Computed values

Task: estimate the SevenNet-0 (machine-learned potential) result for B incorporated on the Si sublattice (B(Si)) (site 2 of 2) in HfZrSi2O8 (space group I-4m2) (1 in 8).
Answer: substitutional energy 3.3 eV

Q: What does PBEsol give for TiTaN (space group Cmmm)?
A: The calculated band gap is 0.0 eV.

Q: What does PBE give for Ag2CuSn(100) (space group Pmn21) (9.2 Å film) (remark: doubtful: it includes the strain energy of another functional's geometry)?
A: The surface energy σ is 0.7 J/m2.

Q: What does RPBE give for Zr2Si(101) (space group I4/mcm) (10.3 Å film)?
A: The DOS within ~0.2 eV of E_F is 0.749 states/eV per atom.